Compound; Space group; Case; Method; Remark; Result
amorphous InGaZnO4 of low density (5.24 g/cm³); -; Zn atom (bonded to 4 O at 1.96 to 2.05 Å), defect-free, quenched sample 8; DFT (r2SCAN); "such values missed their lab check; a learned potential made the glass; the sign means little, as η is near 1"; "⁶⁷Zn quadrupole coupling constant (C_Q) -13.1 MHz; electric-field-gradient (EFG) asymmetry η 1"
Cu (copper); Fm-3m; adsorbed Cl* on the (100) facet, unreconstructed vicinal (9 -1 1) face with terraces 11.4 Å across, ledges along [011] decorated with one Cl per 7.6 Å, each binding to 2 Cu of the edge row; DFT (PBEsol); -; "z − z(unrelaxed step edge) 1.63 angstrom; lateral offset from the unrelaxed step edge toward the lower terrace 0.70 angstrom; minimum Cl-Cu distance 2.21 angstrom"
gas-phase dissociative ionization e⁻ + GaCl3(OMe2) → GaCl2(OMe2)⁺ + Cl + 2 e⁻; -; -; ωB97M-V//ωB97X-D3(BJ); not checked against measurements; thermodynamic threshold (T = 0 K) 10.99 eV
amorphous SiO2 film surface with an areal OH density of 4.1/nm²; -; "reaction toluidine → C7H8N* + H* (by N-H scission, opening one of the surface's Si-O bonds; toluidine = p-toluidine), in-plane cell area 1.45 nm², pressure of the gas 10 Pa"; transition-state theory on ωB97M-V//r2SCAN+rVV10; "r2SCAN+rVV10 missed its lab check on sticking probabilities; one patch of a glass that a learned potential made; the product can fall back, so it assumes a further step that takes 1 s; the slab has a lower form; with estimated vibrations"; "log10 of the net turnover frequency in s⁻¹ at 150 °C, neglecting competing reactions -11.2; log10 of the net turnover frequency in s⁻¹ at 250 °C, neglecting competing reactions -12.0; log10 of the net turnover frequency in s⁻¹ at 350 °C, neglecting competing reactions -12.5; log10 of the net turnover frequency in s⁻¹ at 450 °C, neglecting competing reactions -12.9"